Simulation summary

* LaF$_{3}$ (0001), ligand transfer F* + HfCl4 → Cl* + HfFCl3, which hands Cl to a top La atom (originally bonded to 9 F), cell area 1.33 nm²: r2SCAN+rVV10 Cl-La separation at the saddle point (bond formed in the reaction) 2.79 Å, Hf-F separation at the saddle point (bond formed in the reaction) 2.09 Å, r(Hf-Cl) at the TS, bond broken 2.89 Å, r(F-La) at the TS, bond broken 3.59 Å, lower bound on the imaginary-mode wavenumber of the transition state 50 1/cm